Calculated properties

Formula & Space group & Case & Theory & Remark & Energy change ΔE on forming the pair from isolated defects [eV] \\
\hline
In7RuSb8 & Fmm2 & close pair & MACE-MPA-0 (machine-learned potential) & - & 0.134 \\
Sn4Pb4Se2SbTe5 & Cm & far configuration & DFT-PBEsol & - & 0.196 \\
SnAg5P2Se8 & P1 & middle dopant pair & DFT-PBEsol & doubtful: the reference from which the result counts may be unsound & -0.279 \\
Ti4Si2CdSb5 & C2 & close pair & HSE03+SOC & doubtful: it includes the strain energy of another functional's geometry & 0.317 \\